crystal, system, theory, remark, result
amorphous SiO2 with a surface OH concentration of 4.1 × 10¹⁴ cm⁻², "etch step (*O)3SiF + HCl(g) → (*O)2SiClF + *OH (HCl breaking the Si-O back bond), Si site, starting bonds (Å): F 1.59, O 1.60, O 1.63, O 1.63, cell 1.45 nm²", transition-state theory on ωB97M-V//r²SCAN+rVV10, "r2SCAN+rVV10 missed its lab check on barriers; one patch of a glass that a learned potential made; one site of one small amorphous model; the reference surface relaxed to a lower form; the surface is metastable, as it has a lower form", "log10 of the rate of passing over the activation barrier in s⁻¹ per available site, gas reactant at 1 Torr, 25 °C -16.4; log10 of the rate of passing over the activation barrier in s⁻¹ per available site, gas reactant at 1 Torr, 250 °C -8.3; log10 of the rate of passing over the activation barrier in s⁻¹ per available site, gas reactant at 1 Torr, 600 °C -3.9; log10 of the rate constant (s⁻¹) from the adsorbed state at 25 °C -12.2; log10 of the rate constant (s⁻¹) from the adsorbed state at 250 °C -1.8; log10 of the rate constant (s⁻¹) from the adsorbed state at 600 °C 3.8"
"2×1-reconstructed Ge(001), otherwise H-terminated", "reaction SiH2Cl2(g) → SiH2Cl* + Cl* (dissociative adsorption) at the two atoms of one dimer (bare Ge and bare Ge), slab model with a 2.56 nm² lateral cell", transition-state theory on HSE06-D3(BJ)//r²SCAN+rVV10, r2SCAN+rVV10 missed its lab check on barriers, log10 of the gas-surface reaction rate in s⁻¹ per free site at a reactant gas pressure of 1 Torr and 300 °C 2.4; log10 of the gas-surface reaction rate in s⁻¹ per free site at a reactant gas pressure of 1 Torr and 400 °C 2.2; log10 of the gas-surface reaction rate in s⁻¹ per free site at a reactant gas pressure of 1 Torr and 500 °C 2.1; log10 of the rate constant in s⁻¹ from the adsorbed state at 300 °C 8.4; log10 of the rate constant in s⁻¹ from the adsorbed state at 400 °C 8.9; log10 of the rate constant in s⁻¹ from the adsorbed state at 500 °C 9.3
one-OH-one-H-per-dimer Si(100)-(2×1) with all OH on the same side of the row, "etch step (*Si)2(*SiH)Si(OH) + H2O(g) → (*Si)2Si(OH)2 + *SiH2 (H2O breaking the Si-Si dimer bond), periodic surface cell, 1.18 nm² in area", transition-state theory on RPBE//r²SCAN+rVV10, r2SCAN+rVV10 missed its lab check on barriers, "log10 of the rate of passing over the activation barrier in s⁻¹ per available site, gas reactant at 1 Torr, 25 °C -22.7; log10 of the rate of passing over the activation barrier in s⁻¹ per available site, gas reactant at 1 Torr, 250 °C -12.3; log10 of the rate of passing over the activation barrier in s⁻¹ per available site, gas reactant at 1 Torr, 600 °C -6.7; log10 of the rate constant (s⁻¹) from the adsorbed state at 25 °C -16.3; log10 of the rate constant (s⁻¹) from the adsorbed state at 250 °C -4.2"
bare wurtzite ZnO(10-10), "etch step CH3Cl(g) → CH3 (on 1 O) + Cl (on 2 Zn) (CH3Cl breaking its C-Cl bond), 1.34 nm² cell", transition-state theory on rev-vdW-DF2//r²SCAN+rVV10, not checked against measurements, "log₁₀[r(1 Torr, 25 °C)/s⁻¹] for reaction from the gas phase (r per free site) -7.3; log₁₀[r(1 Torr, 250 °C)/s⁻¹] for reaction from the gas phase (r per free site) -3.3; log₁₀[r(1 Torr, 600 °C)/s⁻¹] for reaction from the gas phase (r per free site) -0.9; log10 of the rate constant in s⁻¹ for reaction from the adsorbed state at 25 °C -7.3; log10 of the rate constant in s⁻¹ for reaction from the adsorbed state at 250 °C 1.0; log10 of the rate constant in s⁻¹ for reaction from the adsorbed state at 600 °C 5.5"
"NH2/NH-terminated β-Si3N4(0001) (6.0 and 6.0 nm⁻², respectively)", "etch step (*N)2(*NH)Si(NH2) + HBr(g) → (*N)2(*NH)SiBr + NH3(g) (HBr replacing NH2), periodic surface cell, 1.50 nm² in area", transition-state theory on ωB97M-V//r²SCAN+rVV10, r2SCAN+rVV10 missed its lab check on barriers; a higher saddle may lie on the way; the saddle covers only a later part of the step, "log10 of the rate of passing over the activation barrier in s⁻¹ per available site, gas reactant at 1 Torr, 25 °C -13.6; log10 of the rate of passing over the activation barrier in s⁻¹ per available site, gas reactant at 1 Torr, 250 °C -6.6; log10 of the rate of passing over the activation barrier in s⁻¹ per available site, gas reactant at 1 Torr, 600 °C -2.9; log10(k/s⁻¹) from the start of the reaction path at 25 °C -18.8; log10(k/s⁻¹) from the start of the reaction path at 250 °C -5.1; log10(k/s⁻¹) from the start of the reaction path at 600 °C 2.3"
H-covered Si(001)-2×1, "reaction Si3H8(g) + H* → SiH3* + Si2H6(g) (exchange with a surface group; the molecule's Si atom gives one of its own H atoms to the leaving group, and takes the surface's) at a surface Ge atom next to Ge, 2.36 nm² cell", transition-state theory on rev-vdW-DF2//r²SCAN+rVV10, not checked against measurements, log10 of the gas-surface reaction rate in s⁻¹ per free site at a reactant gas pressure of 1 Torr and 400 °C -8.5; log10 of the gas-surface reaction rate in s⁻¹ per free site at a reactant gas pressure of 1 Torr and 600 °C -6.1; log10 of the gas-surface reaction rate in s⁻¹ per free site at a reactant gas pressure of 1 Torr and 800 °C -4.6; log10 of the gas-surface reaction rate in s⁻¹ per free site at a reactant gas pressure of 1 Torr and 1000 °C -3.5; log10 of the rate constant in s⁻¹ from the adsorbed state at 400 °C 0.5; log10 of the rate constant in s⁻¹ from the adsorbed state at 600 °C 3.4
"clean Si(001)-2×1, with one C atom in the nearest like top site that isn't bonded to the site", "reaction AsH3(g) → AsH2* + H* (dissociative adsorption) at the two atoms of one dimer (bare Si and bare Si), 2.36 nm² cell", transition-state theory on rev-vdW-DF2//r²SCAN+rVV10, r2SCAN+rVV10 missed its lab check on barriers, log10 of the gas-surface reaction rate in s⁻¹ per free site at a reactant gas pressure of 1 Torr and 400 °C 4.0; log10 of the gas-surface reaction rate in s⁻¹ per free site at a reactant gas pressure of 1 Torr and 600 °C 3.7; log10 of the gas-surface reaction rate in s⁻¹ per free site at a reactant gas pressure of 1 Torr and 800 °C 3.5; log10 of the gas-surface reaction rate in s⁻¹ per free site at a reactant gas pressure of 1 Torr and 1000 °C 3.4; log10 of the rate constant in s⁻¹ from the adsorbed state at 400 °C 8.9; log10 of the rate constant in s⁻¹ from the adsorbed state at 600 °C 9.8